compound & space group & system & method & remark & result \\
\hline
intermediate in the aqueous cleavage of the Zn-O bond of Zn(OH)(H2O)2-OIn(OH)2(H2O) (a cluster model of an oxide of In, Ga, Zn or Sn, such as IGZO or ITO) by HF & - & 3 further explicit waters, etchant at 1 mol/L, a path on which the metal first binds the new group; at this point: with the bond whole and a new group other than water on the metal & ωB97M-V/SMD//B3LYP-D4 & - & Wiberg index of the scissile Zn–O bond to the leaving group 0.15; intrinsic atomic orbital (IAO) charge on the Zn center 1.57 e; IAO charge q(O) of the leaving atom -1.03 e; Zn-F Wiberg bond order (new bond) 0.18 \\
the gas-phase protolysis NbF5 + N2H4 → Nb(NH2NH)F4 + HF & - & - & CCSD(T)//ωB97X-D3(BJ) & the same calculation in ωB97M-V missed its lab check on activation energies; the saddle lies below the separated products; its basis overbinds saddles with such heavy atoms, so the barrier is probably too low & ΔH‡(298 K) relative to separated reactants on the singlet surface 7.3 kJ mol⁻¹ \\
ZrOsGe (zirconium osmium germanide) & P$\bar{6}$2m, hexagonal & r2SCAN structure & r2SCAN + Boltzmann transport with a constant relaxation time & this method missed its lab check on Hall coefficients for a constant mean free path; a component's sign depends on the scattering that is assumed; so anisotropic that a polycrystal's value can lie far from the mean & ordinary Hall coefficient R$_{0}$ at 295 K in a weak field parallel to a (negative for electron-like carriers) 0.627 ×10⁻¹⁰ m³/C; ordinary weak-field Hall coefficient at 295 K with the field along the c axis (negative for electron-like carriers) -16.3 ×10⁻¹⁰ m³/C; direction-averaged ordinary low-field Hall coefficient R$_{H}$ at 295 K (negative for electrons) -5.03 ×10⁻¹⁰ m³/C \\
monoclinic HfO2 & P21/c & interstitial H next to interstitial H, net spin 0 μB at charge +2 and 1 μB at charge +1 & HISS & one charge is never the lowest (negative U); the pair isn't bound at some charges; from an extrapolated curve; such barriers missed their lab check, and real ones can be far lower & classical electron capture barrier at charge +2 from the configuration coordinate diagram 0.04 eV; E$_{b}$ (Marcus), electron capture, q = +2 0.06 eV \\